With DFT (r2SCAN), we obtain for Sc4Fe3Ga16 in No. 123 a magnetic moment per atom of 0.0 μB/atom.